Simulation summary

Compound	System	Method	Remark	Thermochemical threshold energy at 0 K [eV]
the gas-phase dissociative ionization e⁻ + Ru(OAc)2 → Ru(OAc)⁺ + OAc + 2 e⁻	-	r²SCAN-D4//ωB97X-D3(BJ)	not checked against measurements	11.70
gas-phase dissociative electron attachment e⁻ + BBr3(NCMe) → BBr2(NCMe)⁻ + Br	NCMe: acetonitrile	CCSD(T)//ωB97X-D3(BJ)	not checked against measurements	1.23
gas-phase dissociative electron attachment e⁻ + Rh(C5Me5)(CO)2 → Rh(CO)2⁻ + C5Me5	-	PBE0-D3(BJ)//ωB97X-D3(BJ)	not checked against measurements	1.58
gas-phase dissociative ionization e⁻ + NHtBu → (CH3)2CNH⁺ + CH3 + 2 e⁻	parent molecule: tert-butylaminyl radical	CCSD(T)//ωB97X-D3(BJ)	not checked against measurements	9.73
SiH⁺ + SiH3 + 2e⁻ channel in electron ionization of gas-phase SiH3SiH	-	ωB97M-V//ωB97X-D3(BJ)	not checked against measurements	10.41
TeH⁺ + SiH3 + 2e⁻ channel in electron ionization of gas-phase TeH(SiH3)	-	ωB97M-V//ωB97X-D3(BJ)	not checked against measurements	11.70
gas-phase dissociative ionization e⁻ + OPh → Ph⁺ + O + 2 e⁻	parent molecule: phenoxyl radical	r²SCAN-D4//ωB97X-D3(BJ)	not checked against measurements	13.71
PF3⁻ + Pd(PF3) fragmentation channel in DEA to gaseous Pd(PF3)2	-	r²SCAN-D4//ωB97X-D3(BJ)	not checked against measurements	1.64
the gas-phase dissociative electron attachment e⁻ + CF3CF2CHF2 → CF3CF2CHF + F⁻	parent molecule: 1,1,1,2,2,3,3-heptafluoropropane	ωB97M-V//ωB97X-D3(BJ)	not checked against measurements	1.66
reaction CuCl(py)(g) + e⁻ → CuCl⁻(g) + C5H5N(g)	py: pyridine	B2GP-PLYP-D3(BJ)//ωB97X-D3(BJ)	not checked against measurements	0.73
gas-phase dissociative ionization e⁻ + HfCl2(NMe2) → HfCl2⁺ + NMe2 + 2 e⁻	-	CCSD(T)//ωB97X-D3(BJ)	not checked against measurements	11.72
the gas-phase dissociative electron attachment e⁻ + WF2Cl2 → WF2Cl + Cl⁻	-	CCSD(T)//ωB97X-D3(BJ)	not checked against measurements	0.10
the gas-phase dissociative ionization e⁻ + AlCl3(OH2) → AlCl3⁺ + H2O + 2 e⁻	-	CCSD(T)//ωB97X-D3(BJ)	not checked against measurements	12.65
process HfCl3(NH3)(g) + e⁻ → HfCl2(NH3)(g) + Cl⁺(g) + 2e⁻	-	PBE0-D3(BJ)//ωB97X-D3(BJ)	not checked against measurements	18.34
reaction RhI4(g) + e⁻ → RhI3(g) + I⁻(g)	-	ωB97M-V//ωB97X-D3(BJ)	not checked against measurements; a ground state's spin is unsure	-1.85
gas-phase ion-pair formation e⁻ + Ge(NHMe)(NEtMe) → Ge(NEtMe)⁻ + NHMe⁺ (rearranged) + e⁻	-	B2GP-PLYP-D3(BJ)//ωB97X-D3(BJ)	not checked against measurements; a ground state's spin is unsure	8.99
gas-phase ion-pair formation e⁻ + HNEt2 → CH3CH2NHCH2⁺ + CH3⁻ + e⁻	parent molecule: diethylamine	B2GP-PLYP-D3(BJ)//ωB97X-D3(BJ)	not checked against measurements	9.07
gas-phase dissociative ionization e⁻ + GaMe(NCO) → Ga(NCO) + CH3⁺ + 2 e⁻	-	PBE0-D3(BJ)//ωB97X-D3(BJ)	not checked against measurements	10.96
dissociative electron attachment to gas-phase AsCl2Br yielding AsCl2⁻ + Br	-	PBE0-D3(BJ)//ωB97X-D3(BJ)	not checked against measurements; a ground state's spin is unsure	0.95
reaction AcOH(g) + e⁻ → CH2C(O)OH(g) + H⁻(g)	parent molecule: acetic acid	PBE0-D3(BJ)//ωB97X-D3(BJ)	not checked against measurements	3.46
process PbOCl2(g) + e⁻ → PbOCl(g) + Cl⁺(g) + 2e⁻	-	ωB97M-V//ωB97X-D3(BJ)	not checked against measurements	14.54
gas-phase dissociative electron attachment e⁻ + AcOMe → CH3C(O)OCH2⁻ + H	parent molecule: methyl acetate	B2GP-PLYP-D3(BJ)//ωB97X-D3(BJ)	not checked against measurements	3.67
gas-phase dissociative ionization e⁻ + PH2(NHtBu) → PH2⁺ + NHtBu + 2 e⁻	-	PBE0-D3(BJ)//ωB97X-D3(BJ)	not checked against measurements	12.94
neutral Cl-loss channel leading to the loose ion–neutral complex [SnCl·THF]⁻ in gas-phase DEA to SnCl2·THF	thf: tetrahydrofuran	B2GP-PLYP-D3(BJ)//ωB97X-D3(BJ)	not checked against measurements	3.21
gas-phase EI fragmentation HN3 + e⁻ → [N2H]⁺ + N + 2e⁻	parent molecule: hydrazoic acid	B2GP-PLYP-D3(BJ)//ωB97X-D3(BJ)	this method's mean absolute error is over its lab check's limit	12.66
reaction SiH2(OSiH3)(g) + e⁻ → SiH(OSiH3)(g) + H⁻(g)	-	CCSD(T)//ωB97X-D3(BJ)	not checked against measurements	1.69
gas-phase dissociative ionization e⁻ + GeCl3(StBu) → GeCl2(StBu)⁺ + Cl + 2 e⁻	-	ωB97M-V//ωB97X-D3(BJ)	not checked against measurements	11.14
the gas-phase dissociative electron attachment e⁻ + Ir(MeCp)(C2H4)2 → Ir(C2H4)2 + MeCp⁻	-	PBE0-D3(BJ)//ωB97X-D3(BJ)	not checked against measurements	2.18
CF3⁻ + AlCl2 fragmentation channel in DEA to gaseous Al(CF3)Cl2	-	PBE0-D3(BJ)//ωB97X-D3(BJ)	not checked against measurements	1.54
reaction RhFCl(g) + e⁻ → RhCl(g) + F⁻(g)	-	CCSD(T)//ωB97X-D3(BJ)	not checked against measurements	0.71
the gas-phase dissociative ionization e⁻ + SiF3(dmae) → SiF2(dmae)⁺ + F + 2 e⁻	dmae: 2-dimethylaminoethoxo	PBE0-D3(BJ)//ωB97X-D3(BJ)	not checked against measurements	11.45
gas-phase dissociative ionization e⁻ + HfCpF → HfF + Cp⁺ + 2 e⁻	-	CCSD(T)//ωB97X-D3(BJ)	not checked against measurements	12.62